formula, case, functional, remark, IR intensity per cell with the field normal to the surface [km/mol]
"Si (001) (2×1 phase, H-capped elsewhere)", "band of the Ge-H stretch of GeH2 bonded to two Si (the lower in wavenumber of 2 such; one mode per cell) at the reacting site before the step Cl* + H* → HCl(g) (with one atom from each of two neighbouring top atoms that aren't dimerised (GeH-Cl and GeH-H); each site atom also has an outer H), cell area 2.4 nm²", r2SCAN+rVV10, "not checked against measurements; this method's intensities are noisy on Si and Ge, and weak ones by twofold or more", 4.3